Simulation summary

With MS2, we obtain for trigonal CrSeTe (space group P3m1) a net spin moment of 0.8 μB per atom.